First-principles data

With r2SCAN meta-GGA, we obtain for CsErCdTe3 [Cmcm] a single-axis r.m.s. amplitude of vibration of Er at 0 K of 3.9 pm and a single-axis r.m.s. amplitude of vibration of Er at 300 K of 11.8 pm.
Calculations on orthorhombic copper cadmium germanium sulfide with r2SCAN meta-GGA yield a single-axis r.m.s. amplitude of vibration of Cd at 0 K of 4.6 pm and a single-axis r.m.s. amplitude of vibration of Cd at 300 K of 12.0 pm.
With r2SCAN meta-GGA, we obtain for Cu2SiS3 [Cmc21] a single-axis r.m.s. amplitude of vibration of Si at 0 K of 4.8 pm, a single-axis r.m.s. amplitude of vibration of Si at 300 K of 8.0 pm, a single-axis r.m.s. amplitude of vibration of S at 0 K of 4.9 pm, a single-axis r.m.s. amplitude of vibration of S at 300 K of 8.6 pm, a single-axis r.m.s. amplitude of vibration of Cu at 0 K of 5.2 pm and a single-axis r.m.s. amplitude of vibration of Cu at 300 K of 11.6 pm.
Calculations on zirconium titanate (ZrTiO4) [P2/c] with r2SCAN meta-GGA yield a single-axis r.m.s. amplitude of vibration of O at 0 K of 5.3 pm, a single-axis r.m.s. amplitude of vibration of O at 300 K of 7.1 pm, a single-axis r.m.s. amplitude of vibration of Ti at 0 K of 3.7 pm, a single-axis r.m.s. amplitude of vibration of Ti at 300 K of 5.7 pm, a single-axis r.m.s. amplitude of vibration of Zr at 0 K of 3.3 pm and a single-axis r.m.s. amplitude of vibration of Zr at 300 K of 5.8 pm.
Calculations on La3AgSnSe7 [P63] with r2SCAN meta-GGA yield a single-axis r.m.s. amplitude of vibration of La at 0 K of 3.8 pm and a single-axis r.m.s. amplitude of vibration of La at 300 K of 9.6 pm.
Calculations on aluminum monoxycarbide (Al2CO) [R-3m] with r2SCAN meta-GGA yield a single-axis r.m.s. amplitude of vibration of C at 0 K of 5.0 pm, a single-axis r.m.s. amplitude of vibration of C at 300 K of 6.0 pm, a single-axis r.m.s. amplitude of vibration of O at 0 K of 5.2 pm, a single-axis r.m.s. amplitude of vibration of O at 300 K of 6.6 pm, a single-axis r.m.s. amplitude of vibration of Al at 0 K of 4.4 pm and a single-axis r.m.s. amplitude of vibration of Al at 300 K of 6.0 pm.
With r2SCAN meta-GGA, we obtain for 3R-silver gallium oxide a single-axis r.m.s. amplitude of vibration of O at 0 K of 5.1 pm, a single-axis r.m.s. amplitude of vibration of O at 300 K of 7.4 pm, a single-axis r.m.s. amplitude of vibration of Ga at 0 K of 3.6 pm, a single-axis r.m.s. amplitude of vibration of Ga at 300 K of 6.8 pm, a single-axis r.m.s. amplitude of vibration of Ag at 0 K of 3.9 pm and a single-axis r.m.s. amplitude of vibration of Ag at 300 K of 8.9 pm.
Calculations on 1:2 ordered perovskite barium magnesium niobate with r2SCAN meta-GGA yield a single-axis r.m.s. amplitude of vibration of Ba at 0 K of 3.5 pm and a single-axis r.m.s. amplitude of vibration of Ba at 300 K of 7.6 pm.